Simulation summary

Task: estimate the GGA-PBEsol result for an Al1 O6 Ta1 Ti1(100) slab [P4₂nm] (6.9 Å film).
Answer: γ_surf 1.17 J/m²

Q: What does vdW-DF2 give for Rb4K8SbAsBi2 [Imm2] (remark: doubtful: it includes the strain energy of another functional's geometry)?
A: The formation energy is -0.52 eV/atom.

Q: What does SevenNet-l3i5 (machine-learned potential) give for WAgCu [I4mm]?
A: The cell volume per atom is 15.1 Å³/atom.

Task: estimate the r²SCAN result for Ga3 Ru1 Sr2 [P6₃/mmc].
Answer: unit-cell parameter a 5.837 angstrom, unit cell dimension c 8.781 angstrom, crystallographic density Dx 6.222 g cm⁻³, mean nearest-neighbour (NN) spacing 2.828 angstrom and min. internuclear distance 2.627 angstrom